Simulation summary

The (0 0 1) surface of Ti3Ga2N (space group P4132) (t_film = 6.8 Å) was studied in PET-MAD-S 1.6 (machine-learned potential), where its surface energy equals 2.10 J m⁻².
Within r²SCAN, a Hf dopant on an Al site (site 2 of 2) in D022 VAl3 (space group I4/mmm) (on 1 of 27 sublattice sites) is found to have a substitutional energy of 1.52 eV.
Within HSE06, the (11-20) surface of LiSbO3 (space group R-3c) (5.2 Å film) is found to have a calculated electronic band gap of 3.26 eV.
The (1 1 0) surface of CdHg2Te3 (space group F222) (t_film = 4.5 Å) was studied in r²SCAN (remark: doubtful), where its density of states within about 0.2 eV of the Fermi energy equals 0.340 states/eV per atom.
YRuSn2 (space group Cmcm) was studied in r²SCAN, where its density of states within about 0.2 eV of the Fermi energy equals 0.382 states/eV per atom.
Fe6GeGa (space group P-6m2) was studied in HSEsol, where its calculated electronic band gap equals 0.00 eV.
Within r²SCAN+D3(BJ)-ATM+SOC, the (11-20) surface of Ba2AuCuAs2 (space group P-6m2) (8.8 Å film) is found to have a calculated electronic band gap of 0.70 eV.
The neutral Ca vacancy (site 2 of 2) in ordered Ba0.25Ca0.75Se (space group P4/mmm) (supercell of 32 atoms) was studied in r²SCAN, where its mean outward relaxation of the nearest neighbours around the defect equals 0.181 Å and its maximum host-atom displacement Δr_max equals 0.460 Å.
Within SOGGA, BaMg2AgIn (space group Fmm2) is found to have a density of states within about 0.4 eV of the Fermi energy of 0.718 states/eV per atom.
A Bi dopant on a Ti site (7-fold site) in Ti5Se4 (space group I4/m) (doped with 10% bismuth) was studied in PBEsol, where its density of states within about 0.4 eV of the Fermi energy equals 0.713 states/eV per atom.
ordered Si0.25Ge0.75S2 (space group P1) was studied in r²SCAN+D3(BJ), where its formation energy from the elements equals -0.56 eV per atom.
A neutral Zr vacancy (site 2 of 2) in Hf3Zr4VN8 (space group R-3m) (32-atom cell, from the pure elements) was studied in r²SCAN, where its formation enthalpy equals 1.85 eV.